Calculated properties

* Fe on In's site near the interface of amorphous HfO2 on amorphous In3GaZn2O8, 0.7 Å into the amorphous In3GaZn2O8 from interface 2, at a site bonded to 6 O: r²SCAN (remark: one site in one model; shallow levels aren't counted; includes a wider rearrangement of the stack) stable charge with the Fermi level at the VBM of amorphous In3GaZn2O8 1 e, stable charge with the Fermi level at the CBM of amorphous In3GaZn2O8 0.00 e